DFT results

MS2 run on SnSiO4 [Cmmm] finished: cell volume per atom = 9.9 Å^3/atom
PBE run on MoW2S9 (molybdenum tungsten sulfide) [Cmmm], under 2 GPa pressure finished: cell volume per atom = 27.5 Å^3/atom